Calculated properties

Calculations on BaSrLuFeO6 (F-43m) with TM (remark: doubtful) yield a m_h* (harmonic average over directions) of 1.562 m₀.

With DFT (r2SCAN), we obtain for Nb3Mo2Cu2 (R3m, #160) (external pressure of 4.5 GPa) a volume per atom of 16 Å^3/atom.

Calculations on Ti6CuGa2 (P-62m, #189) with DFT (PBEsol) yield a volume per atom of 16 Å^3/atom.

With DFT (r2SCAN), we obtain for ScMnS3 (Pnma, #62) a calculated bandgap energy of 0.0 eV.